Calculated properties

crystal, space group, system, functional, remark, result, lab value
lanthanum gadolinium tungsten oxide La3GdW6O24, "C2, #5", -, r²SCAN, -, formation energy per atom -2.83 eV per atom, -
LaBe3CoAlO7, P31c, -, r2SCAN+U, -, magnetization M 0.00 μ_B/atom, -
Ge1 O5 Se1, "C2/c, #15", -, HSE06, -, calculated minimum direct band gap 4.08 eV, -
intermetallic Co3GaSn2, "P6/mmm, #191", -, r²SCAN, -, largest atomic magnetic moment 1.18 μB; volume magnetization μ_0M 0.00 T; magnitude of the spin polarization at the Fermi level 0.00 %; energetic preference for ferromagnetism over the lowest-lying alternative ordering -28 meV per magnetic atom, -
thallium strontium telluride Tl2SrTe2, "P-3m1, #164", -, optB86b-vdW, -, density 6.62 g/cm^3; E_compound − E_competing phases 49 meV atom⁻¹, -
sodium vanadium selenide Na3VSe4, "P-421c, #114", interstitial Ag, r2SCAN+rVV10, may include the filling of a band, single-atom silver binding energy in the host -0.96 eV, -
S1 Sn14 Te13, "R3, #146", -, HSEsol, -, formation energy per atom -0.28 eV per atom, -
W31N48, C2, -, r²SCAN, -, formation energy per atom -0.45 eV per atom, -
O2 Si1, "I4/mmm, #139", -, HSE06, -, calculated bandgap 7.50 eV, "O2 Si1 (quartz, P3121): band gap = 9.0 eV (approximate)"
intermetallic Mn3Fe9Co, "P1, #1", -, r²SCAN, -, incompressibility 131 GPa, -
Er2Pt9Ga3, Cmcm, (110) surface, RPBE, -, H adsorption energy (RPBE) -0.32 eV; RPBE-calculated adsorption energy E_ads for OH -0.44 eV; ΔE(*H) − ΔE(*OH) (GGA-RPBE) 0.13 eV, -
intermetallic BaLaAu3Zn, "P21/m, #11", -, r²SCAN, -, surface energy of the most stable facet and termination 0.47 J/m^2, -
Cu1 Ga1 Ge2 N4, "I-4, #82", -, r²SCAN, -, high-frequency dielectric constant ε_∞ (r2SCAN) 6.89, -
(041) intermetallic Cs2PdAu2 surface, "Cmce, #64", -, r2SCAN+rVV10, -, surface energy σ 0.42 J/m^2, -
potassium calcium vanadium oxide KCa6V4O17, "R-3m, #166", -, r2SCAN+U, -, density 3.13 g/cm^3; E_compound − E_competing phases 19 meV atom⁻¹, -
lithium praseodymium oxide LiPrO2, "P21/c, #14", against: Si, G₀W₀@r2SCAN, 4f levels left out, calculated QP gap at the G0W0 level 5.70 eV, -
BaB8C2N6, Pnnm, -, r²SCAN, -, density 2.35 g/cm^3; E_compound − E_competing phases 43 meV atom⁻¹; crystal binding energy relative to isolated atoms 6.64 eV per atom, -
Cu2 N2 Se2 Th1 Zr1, "Pmma, #51", -, HSE06, -, volume per atom 17.1 Å^3/atom, -
neodymium aluminum oxide NdAlO3, "Cmcm, #63", (110) surface plane, r²SCAN, -, surface energy σ 1.27 J/m^2, -
lutetium zinc gold oxide LuZn3AuO5, "R3m, #160", -, r²SCAN, -, incompressibility 142 GPa, -
Pt6B, C2/c, (111) surface, r²SCAN, -, surface energy σ 1.72 J/m^2, -
calcium nickel silicide CaNiSi, "P21/c, #14", "(100) surface plane, slab: large", r²SCAN, -, r2SCAN-calculated hydrogen adsorption energy ΔE_H -0.50 eV; r2SCAN-calculated nitrogen adsorption energy ΔE_N -0.52 eV; r²SCAN adsorption energy difference ΔE_H* − ΔE_N* 0.02 eV, -
Co1 O12 Rb2 Te3, "Pmna, #53", -, r2SCAN+U, -, reaction energy for O2 evolution 0.93 eV per molecule; weight fraction released as O2 in the first step 2.0 %, -
(100) perovskite KTaO3 surface, -, -, r2SCAN+rVV10, -, surface energy σ 1.13 J/m^2, -
Al7 As3 P2 S3, "Pmc21, #26", -, r2SCAN+rVV10, -, G 33 GPa; Young's modulus of elasticity 85 GPa, -
(010) intermetallic ZrIr2Pd2 surface, "Cmmm, #65", -, r²SCAN, -, electron work function 4.31 eV, -
strontium silver copper fluoride Sr7Ag24CuF48, "Pm, #6", -, r²SCAN, -, formation energy per atom -1.99 eV per atom, -
osmium copper zinc hydride Os5Cu2Zn2H, "P-3m1, #164", -, r²SCAN, -, formation energy per atom 0.03 eV per atom, -
Ge7 La14 Na2 Te8, "R-3m, #166", -, r²SCAN, -, density 5.74 g/cm^3; E_compound − E_competing phases 29 meV atom⁻¹; crystal binding energy relative to isolated atoms 4.74 eV per atom; electronic DOS g(E_F) 0.05 per eV per atom, -
CaPtAs, I41md, -, r²SCAN, -, volume per atom 21.2 Å^3/atom, -
aluminum telluride AlTe, "C2/m, #12", -, r2SCAN+rVV10, -, G 13 GPa; Young's modulus of elasticity 33 GPa, -
O5 Si2 Sn1, "P21/c, #14", -, r²SCAN, -, volume per atom 14.1 Å^3/atom, -